{"compound": "second transition state in the aqueous cleavage of the Si-O bond of Si(OH)3-OSO2OH (a cluster model of SiO2 in sulfuric acid) by water (helped by NH3)", "system": "3 further explicit waters, etchant at 1 mol/L, associative path; at this point: Si-O breaks", "method": "ωB97M-V/SMD//B3LYP-D4", "Si–O(leaving group) Wiberg bond index": 0.21, "IAO-derived charge of the silicon center [e]": 1.90, "leaving O atom charge (IAO) [e]": -1.02}
{"compound": "first transition state in the aqueous cleavage of the Si-O bond of Si(OSiH3)(CH3)2-OSiH3 (a cluster model of a low-k organosilicate) by HF with H3PO4", "system": "3 further explicit waters, etchant at 1 mol/L, its parts already together, associative path; at this point: Si-F forms and H transfer", "method": "ωB97M-V/SMD//B3LYP-D4", "Si–O(leaving group) Wiberg bond index": 0.56, "IAO-derived charge of the silicon center [e]": 1.66, "leaving O atom charge (IAO) [e]": -0.99, "Si-F Wiberg bond order (forming bond)": 0.22}
{"compound": "TS1 for Si-O hydrolysis of SiF3-OSi(OH)3 (SiO2 cluster model) in water", "system": "2 further explicit waters, in pure water, associative path; at this point: Si-O forms", "method": "ωB97M-V/SMD//B3LYP-D4", "Si–O(leaving group) Wiberg bond index": 0.76, "IAO-derived charge of the silicon center [e]": 2.08, "leaving O atom charge (IAO) [e]": -1.03, "Si-O Wiberg bond order (forming bond)": 0.25}
{"compound": "third intermediate in the aqueous cleavage of the Si-O bond of Si(OH)F2-OSi(OH)3 (a cluster model of SiO2) by F⁻ with NH4⁺", "system": "3 further explicit waters, etchant at 1 mol/L, its parts already together, associative path; at this point: adduct", "method": "ωB97M-V/SMD//B3LYP-D4", "Si–O(leaving group) Wiberg bond index": 0.32, "IAO-derived charge of the silicon center [e]": 1.94, "leaving O atom charge (IAO) [e]": -0.86}
{"compound": "SiO2 model cluster Si(OH)2F-OSiH3 at the second transition state of its silicon–oxygen bond scission by HF in aqueous medium", "system": "1 further explicit water, etchant at 1 mol/L, associative path; at this point: 2 H transfers", "method": "ωB97M-V/SMD//B3LYP-D4", "Si–O(leaving group) Wiberg bond index": 0.55, "IAO-derived charge of the silicon center [e]": 1.97, "leaving O atom charge (IAO) [e]": -1.03}
{"compound": "the first transition state in the aqueous cleavage of the Si-O bond of Si(OH)3-OGe(OH)3 (a cluster model of SiGe's oxide) by OH⁻ with N(CH3)4⁺", "system": "3 further explicit waters, etchant at 1 mol/L, its parts already together, associative path; at this point: Si-O forms and H transfer", "method": "ωB97M-V/SMD//B3LYP-D4", "Si–O(leaving group) Wiberg bond index": 0.68, "IAO-derived charge of the silicon center [e]": 1.86, "leaving O atom charge (IAO) [e]": -0.99, "Si-O Wiberg bond order (forming bond)": 0.43}
{"compound": "SiO2 model cluster SiF3-OSiH3 at the second intermediate of its silicon–oxygen bond cleavage by H3PO4 in aqueous medium", "system": "1 further explicit water, etchant at 1 mol/L, associative path; at this point: adduct", "method": "ωB97M-V/SMD//B3LYP-D4", "Si–O(leaving group) Wiberg bond index": 0.55, "IAO-derived charge of the silicon center [e]": 1.96, "leaving O atom charge (IAO) [e]": -1.00}
{"compound": "first intermediate along the pathway for aqueous Si–O cleavage by H3PO4 in SiO2 modeled as the Si(OSiH3)2(OCH3)-OSiH3 cluster", "system": "3 further explicit waters, etchant at 1 mol/L, associative path; at this point: adduct", "method": "ωB97M-V/SMD//B3LYP-D4", "Si–O(leaving group) Wiberg bond index": 0.67, "IAO-derived charge of the silicon center [e]": 1.85, "leaving O atom charge (IAO) [e]": -0.99}
{"compound": "second intermediate in the aqueous cleavage of the Si-O bond of Si(OH)3-OH by water (helped by H2SO4)", "system": "3 further explicit waters, etchant at 1 mol/L, its parts already together, associative path; at this point: adduct", "method": "ωB97M-V/SMD//B3LYP-D4", "Si–O(leaving group) Wiberg bond index": 0.35, "IAO-derived charge of the silicon center [e]": 1.89, "leaving O atom charge (IAO) [e]": -0.70}
{"compound": "SiO2 model cluster Si(OSiH3)F2-OSiH3 at the second intermediate of its silicon–oxygen bond cleavage by H3PO4 in aqueous medium", "system": "2 further explicit waters, etchant at 1 mol/L, associative path; at this point: adduct", "method": "ωB97M-V/SMD//B3LYP-D4", "Si–O(leaving group) Wiberg bond index": 0.42, "IAO-derived charge of the silicon center [e]": 1.99, "leaving O atom charge (IAO) [e]": -0.85}
{"compound": "second intermediate in the cleavage of the Si–O bond of the SiGe cluster model SiH2(GeH3)-OH by HF2⁻ in aqueous solution", "system": "3 further explicit waters, etchant at 1 mol/L, associative path; at this point: adduct", "method": "ωB97M-V/SMD//B3LYP-D4", "Si–O(leaving group) Wiberg bond index": 0.33, "IAO-derived charge of the silicon center [e]": 0.95, "leaving O atom charge (IAO) [e]": -0.75, "Wiberg bond order (WBO) of the new silicon–fluorine bond": 0.46}
{"compound": "second intermediate in the aqueous cleavage of the Si-O bond of SiF3-OTi(OH)3 (a cluster model of a silicate of Ti) by HF2⁻", "system": "3 further explicit waters, etchant at 1 mol/L, associative path; at this point: adduct", "method": "ωB97M-V/SMD//B3LYP-D4", "Si–O(leaving group) Wiberg bond index": 0.52, "IAO-derived charge of the silicon center [e]": 1.98, "leaving O atom charge (IAO) [e]": -0.73}
{"compound": "intermediate no. 3 in the hydrolytic cleavage of the Si-O linkage of Si(OH)F2-OSiH3, a SiO2 cluster model, in water", "system": "1 further explicit water, in pure water, associative path; at this point: adduct", "method": "ωB97M-V/SMD//B3LYP-D4", "Si–O(leaving group) Wiberg bond index": 0.38, "IAO-derived charge of the silicon center [e]": 1.98, "leaving O atom charge (IAO) [e]": -0.84}
{"compound": "third transition state in the aqueous cleavage of the Si-O bond of SiF-O at a corner of the cube Si8O12, whose other corners bear H (a cluster model of SiO2) by HF2⁻", "system": "3 further explicit waters, etchant at 1 mol/L, associative path; at this point: H transfer", "method": "ωB97M-V/SMD//B3LYP-D4", "Si–O(leaving group) Wiberg bond index": 0.42, "IAO-derived charge of the silicon center [e]": 1.92, "leaving O atom charge (IAO) [e]": -0.93}
{"compound": "the third transition state in the aqueous cleavage of the Si-O bond of SiF3-OSi(OH)3 (a cluster model of SiO2) by H3PO4", "system": "6 further explicit waters, etchant at 1 mol/L, associative path; at this point: H transfer", "method": "ωB97M-V/SMD//B3LYP-D4", "Si–O(leaving group) Wiberg bond index": 0.49, "IAO-derived charge of the silicon center [e]": 1.94, "leaving O atom charge (IAO) [e]": -0.93}
{"compound": "the second intermediate in the aqueous cleavage of the Si-O bond of SiF3-OZr(OH)3 (a cluster model of a silicate of Zr) by water (helped by H3PO4)", "system": "3 further explicit waters, etchant at 1 mol/L, associative path; at this point: adduct", "method": "ωB97M-V/SMD//B3LYP-D4", "Si–O(leaving group) Wiberg bond index": 0.58, "IAO-derived charge of the silicon center [e]": 2.02, "leaving O atom charge (IAO) [e]": -0.81}
{"compound": "first transition state in the aqueous cleavage of the Si-O bond of SiH2(SiH3)-OH (a cluster model of silicon) by acid hydrolysis with H3O⁺", "system": "3 further explicit waters, etchant at 1 mol/L, associative path; at this point: Si-O forms and H transfer", "method": "ωB97M-V/SMD//B3LYP-D4", "Si–O(leaving group) Wiberg bond index": 0.60, "IAO-derived charge of the silicon center [e]": 0.81, "leaving O atom charge (IAO) [e]": -0.79, "Si-O Wiberg bond order (forming bond)": 0.11}
{"compound": "TS2 for Si–O bond cleavage in SiF3-OSiH3 (SiO2 cluster model) by aqueous HF2⁻", "system": "no further explicit waters, etchant at 1 mol/L, associative path; at this point: Si-F forms and H transfer", "method": "ωB97M-V/SMD//B3LYP-D4", "Si–O(leaving group) Wiberg bond index": 0.45, "IAO-derived charge of the silicon center [e]": 2.03, "leaving O atom charge (IAO) [e]": -0.93, "Si-F Wiberg bond order (forming bond)": 0.22}
{"compound": "the first transition state in the aqueous cleavage of the Si-O bond of SiF2-O in the ring SiF2O(SiH2O) (a cluster model of strained SiO2) by HF with H3O⁺", "system": "3 further explicit waters, etchant at 1 mol/L, its parts already together, associative path; at this point: Si-F forms and H transfer", "method": "ωB97M-V/SMD//B3LYP-D4", "Si–O(leaving group) Wiberg bond index": 0.71, "IAO-derived charge of the silicon center [e]": 2.02, "leaving O atom charge (IAO) [e]": -1.03, "Si-F Wiberg bond order (forming bond)": 0.13}
{"compound": "IM2 in H2O-driven scission of the Si–O bond of the SiO2 model cluster Si(OH)F2–OSiH3 in water", "system": "1 further explicit water, in pure water, associative path; at this point: adduct", "method": "ωB97M-V/SMD//B3LYP-D4", "Si–O(leaving group) Wiberg bond index": 0.56, "IAO-derived charge of the silicon center [e]": 1.96, "leaving O atom charge (IAO) [e]": -0.94}
{"compound": "intermediate in the aqueous cleavage of the Si-O bond of Si(OH)2-O in the ring Si(OH)2O(SiH2O)2 (a cluster model of strained SiO2) by OH⁻ with N(CH3)4⁺", "system": "3 further explicit waters, etchant at 1 mol/L, its parts already together, associative path; at this point: adduct", "method": "ωB97M-V/SMD//B3LYP-D4", "Si–O(leaving group) Wiberg bond index": 0.64, "IAO-derived charge of the silicon center [e]": 1.85, "leaving O atom charge (IAO) [e]": -1.02}
{"compound": "second intermediate in the aqueous cleavage of the Si-O bond of Si(OH)3-OC(O)CH3 (a cluster model of deposited SiO2) by water (helped by H3PO4)", "system": "3 further explicit waters, etchant at 1 mol/L, associative path; at this point: adduct", "method": "ωB97M-V/SMD//B3LYP-D4", "Si–O(leaving group) Wiberg bond index": 0.43, "IAO-derived charge of the silicon center [e]": 1.88, "leaving O atom charge (IAO) [e]": -0.63}